DFT results

At the PBEsol+SOC level, NbRhSb (F-43m) shows a N(E) within ~0.4 eV of EF of 1.178 states/eV per atom and a maximum local spin moment of 0.000 μ_B. According to HSE12s, HfZrTi2Nb2N6 (Amm2) has a N(E) within ~0.4 eV of EF of 0.329 states/eV per atom. At the hybrid DFT (HSE06) level, CoPtSi4 (P4/mmm) (remark: doubtful) shows a N(E) within ~0.4 eV of EF of 0.223 states/eV per atom. According to r2SCAN+D4, BaMgAu2Zn2 (C2/m) has a N(E) within ~0.4 eV of EF of 0.431 states/eV per atom. At the optB88-vdW level, Hf3Ti3Mo2Ga4 (C2/m) shows a N(E) within ~0.4 eV of EF of 0.544 states/eV per atom. At the r2SCAN+rVV10 level, CrS2 (Pa-3) shows a N(E) within ~0.4 eV of EF of 0.139 states/eV per atom, a spin polarization near EF of 15.46 % and a maximum local spin moment of 2.632 μ_B. At the DFT (r2SCAN) level, Pd6Au2Zn3Cd (I4mm) shows a N(E) within ~0.4 eV of EF of 0.236 states/eV per atom. According to DFT-PBEsol, CrWCl6 (R-3) (remark: not the ground state) has a N(E) within ~0.4 eV of EF of 0.631 states/eV per atom, a spin polarization near EF of -24.81 % and a maximum local spin moment of 2.848 μ_B. According to rVV10, 4Hb-TaS2 (P63/mmc) ((11-20)-plane biaxial strain: -2.25%, cell clamped out of plane) has a N(E) within ~0.4 eV of EF of 0.526 states/eV per atom, a strain-induced change in total energy of 8.791 meV atom⁻¹ and a half-trace of the in-plane stress tensor (compression negative) of -3.368 GPa. At the DFT-PBEsol level, Cd3AlB8 (P6/mmm) shows a N(E) within ~0.4 eV of EF of 0.195 states/eV per atom. At the hybrid DFT (HSE06) level, Ni5AuSn6 (R-3) shows a N(E) within ~0.4 eV of EF of 0.363 states/eV per atom. According to DFT (LDA), TaNbAgCl12 (P1) (remark: doubtful: the average over energy may be far from the value at the Fermi level itself, and can even change the other way) has a N(E) within ~0.4 eV of EF of 0.216 states/eV per atom.